Sb16Te84 glass | r2SCAN+rVV10 (remark: a learned potential made the glass) | density: 5.833 g/cm³ | Young's modulus: 21.449 GPa | mean coordination: 2.476 | mean bond length: 2.892 Å | formation energy: 0.075 eV/atom
glassy Ni76P14Ta10 | r2SCAN (remark: a learned potential made the glass) | density: 9.78 g/cm³